monoclinic Hf2ZrS2Se4 [C2/m, #12] (-3% (001) biaxial strain) was studied in DD-RSH-CAM, where its calculated smallest direct gap equals 1.212 eV.